## α-Al2O3 in R-3c, La on Al's site next to a vacancy of O, charge +1, spin 1/2, about C1 symmetry, nucleus: Al with 5 O at 1.78 to 2.00 Å, 2.94 Å from the atom with the most spin
PBEsol on HSE06 geometries results
remark: the isotropic part lacks core polarization
isotropic hyperfine parameter a for ²⁷Al: 95.8 MHz
b(²⁷Al) = (A<sub>∥</sub> − A<sub>iso</sub>)/2: 10.5 MHz